First-principles data

Crystal & System & Functional & Remark & ¹⁷O C_Q [MHz] & Quadrupolar asymmetry parameter η$_{Q}$ \\
\hline
a-InGaZnO$_{4}$ at a low density of 4.75 g/cm³ & O atom (bonded to 2 In and 1 Zn; 3.13 Å from the defect) at an O vacancy holding one H (charge -1; as H on metal; the missing O was bonded to 2 In and 1 Zn; nearest metals In at 1.4 Å, In at 2.4 Å, Zn at 2.6 Å, Ga at 3.1 Å and In at 3.7 Å) & r2SCAN & such values missed their lab check; a learned potential made the glass; metals trap two of the electrons, and in HSE06 such forms are almost never as stable as charge +1 & 4.33 & 0.43 \\